Simulation summary

| compound | space group | case | theory | remark | formation energy E_f [eV] |
|---|---|---|---|---|---|
| SiAsSe3 | R-3 | neutral vacancy on the Si sublattice, Si-rich conditions | r2SCAN+rVV10 | - | 1.2 |
| Sc11Ge10 | I4/mmm | neutral vacancy on the Sc sublattice, 16n site at (0, 0.33, 0.4), Sc-rich conditions | r²SCAN | - | 2.5 |
| Hg2CdS3 | Cc | neutral vacancy on the Cd sublattice, Cd-rich conditions | r2SCAN+rVV10 | - | 3.3 |
| indium orthovanadate-V | - | neutral vacancy on the O sublattice, at (0.29, 0.4, 0.04), Wyckoff 4g, in the O-rich regime | r²SCAN | - | 3.5 |
| 3R β-CuSCN | R3m | neutral C vacancy, C-rich | r²SCAN | - | 1.9 |
| AgMn2InTe4 | I-42m | neutral vacancy on the Mn sublattice, Mn-rich conditions | r2SCAN+rVV10 | - | 2.4 |
| Zr5CoPb3 | P63/mcm | neutral vacancy on the Zr sublattice, 4d site at (1/3, 2/3, 0), Zr-rich limit | r²SCAN | - | 1.6 |
| ScSb3Te6 | R-3m | neutral Sb vacancy, Sb-rich | r2SCAN+rVV10 | ends as Te on Sb's site beside a vacancy of Te | 1.7 |
| Nd2BC | C2/m | neutral vacancy on the Nd sublattice, 4i site at (0.06, 0, 0.36), Nd-rich conditions | r2SCAN+rVV10 | - | 3.2 |
| Ti2Rh | I4/mmm | neutral Rh vacancy, Rh-rich | r²SCAN | - | 2.9 |
| Cu2SnTe3 | Imm2 | neutral vacancy on the Te sublattice, Te-rich growth, Wyckoff site 2b at x = 0, y = 0.5, z = 0.22 | r2SCAN+rVV10 | - | 1.3 |
| Zn2Si2As3P | C2 | neutral P vacancy, P-rich | r²SCAN | - | 3.4 |
| chromic fluoride (CrF3) | R-3c | neutral vacancy on the Cr sublattice, Cr-rich conditions | r2SCAN+U | - | 11.2 |
| V2CP MAX phase | P63/mmc | neutral vacancy on the C sublattice, C-rich conditions | r²SCAN | - | 1.3 |
| NiPt3 | P4/mmm | neutral vacancy on the Pt sublattice, Pt-rich growth, Wyckoff site 1b at x = 0, y = 0, z = 0.5 | r²SCAN | - | 1.1 |
| Ba3Sc(CO3)F7 | Cmcm | neutral vacancy on the F sublattice, F-rich chemical potential, lattice site 4c, frac. coords. [0, 0.89, 0.25] | r²SCAN | - | 6.5 |